Calculated properties

At the r²SCAN+rVV10 level, TiAsTe4 [C2/m] (remark: metallic, and in good metals electrons carry most of the heat) shows a bulk/shear modulus ratio of 2.16, a longitudinal speed of sound of 3.06 km/s, a vt of 1.64 km/s, an average sound velocity of 1.83 km/s, a Debye temperature θD of 179 K and a minimum lattice thermal conductivity of 0.38 W/(m K).

According to r2SCAN meta-GGA, Ca5Au2Bi [I4/mcm] (remark: metallic, and in good metals electrons carry most of the heat) has a bulk/shear modulus ratio of 2.04, a longitudinal speed of sound of 3.29 km/s, a vt of 1.79 km/s, an average sound velocity of 2.00 km/s, a Debye temperature θD of 192 K and a minimum lattice thermal conductivity of 0.40 W/(m K).

At the r2SCAN meta-GGA level, intermetallic BaYMg6 [P-6m2] (remark: metallic, and in good metals electrons carry most of the heat) shows a bulk/shear modulus ratio of 3.03, a longitudinal speed of sound of 4.03 km/s, a vt of 1.93 km/s, an average sound velocity of 2.17 km/s, a Debye temperature θD of 212 K and a minimum lattice thermal conductivity of 0.47 W/(m K).

According to r²SCAN+rVV10, SrSn5Se6 [C2/m] has a bulk/shear modulus ratio of 2.27, a longitudinal speed of sound of 3.75 km/s, a vt of 1.98 km/s, an average sound velocity of 2.21 km/s, a Debye temperature θD of 218 K and a minimum lattice thermal conductivity of 0.47 W/(m K).

At the r2SCAN meta-GGA level, the gadolinium platinum germanide GdPtGe [Pnma] (remark: metallic, and in good metals electrons carry most of the heat) shows a bulk/shear modulus ratio of 2.20, a longitudinal speed of sound of 4.12 km/s, a vt of 2.19 km/s, an average sound velocity of 2.45 km/s, a Debye temperature θD of 269 K and a minimum lattice thermal conductivity of 0.65 W/(m K).

According to r2SCAN meta-GGA, Ca5Zn2Bi [I4/mcm] (remark: metallic, and in good metals electrons carry most of the heat) has a bulk/shear modulus ratio of 2.16, a longitudinal speed of sound of 3.69 km/s, a vt of 1.97 km/s, an average sound velocity of 2.21 km/s, a Debye temperature θD of 211 K and a minimum lattice thermal conductivity of 0.44 W/(m K).

According to r²SCAN+rVV10, C12H10N2S2Sn [P-1] has a bulk/shear modulus ratio of 2.10, a longitudinal speed of sound of 3.12 km/s, a vt of 1.68 km/s, an average sound velocity of 1.88 km/s, a Debye temperature θD of 249 K and a minimum lattice thermal conductivity of 0.71 W/(m K).

According to r2SCAN meta-GGA, ordered Hf0.8Ti0.2N [R-3m] (remark: metallic, and in good metals electrons carry most of the heat) has a bulk/shear modulus ratio of 1.62, a longitudinal speed of sound of 6.41 km/s, a vt of 3.72 km/s, an average sound velocity of 4.13 km/s, a Debye temperature θD of 550 K and a minimum lattice thermal conductivity of 1.5 W/(m K).

According to r2SCAN meta-GGA, intermetallic Mg2Ag3Zn3 [Pmmm] (remark: metallic, and in good metals electrons carry most of the heat) has a bulk/shear modulus ratio of 2.95, a longitudinal speed of sound of 4.05 km/s, a vt of 1.96 km/s, an average sound velocity of 2.20 km/s, a Debye temperature θD of 258 K and a minimum lattice thermal conductivity of 0.69 W/(m K).

According to r2SCAN meta-GGA, the calcium iron zinc phosphide CaFeZnP [P4/nmm] (remark: metallic, and in good metals electrons carry most of the heat) has a bulk/shear modulus ratio of 2.40, a longitudinal speed of sound of 4.54 km/s, a vt of 2.35 km/s, an average sound velocity of 2.63 km/s, a Debye temperature θD of 294 K and a minimum lattice thermal conductivity of 0.73 W/(m K).

At the r2SCAN meta-GGA level, intermetallic Sc5Mg4Ag [P4/mmm] (remark: metallic, and in good metals electrons carry most of the heat) shows a bulk/shear modulus ratio of 1.78, a longitudinal speed of sound of 5.58 km/s, a vt of 3.16 km/s, an average sound velocity of 3.52 km/s, a Debye temperature θD of 371 K and a minimum lattice thermal conductivity of 0.83 W/(m K).

According to r2SCAN meta-GGA, intermetallic Y3RhIr2Sn3 [P-62m] (remark: metallic, and in good metals electrons carry most of the heat) has a bulk/shear modulus ratio of 2.41, a longitudinal speed of sound of 4.45 km/s, a vt of 2.30 km/s, an average sound velocity of 2.57 km/s, a Debye temperature θD of 278 K and a minimum lattice thermal conductivity of 0.66 W/(m K).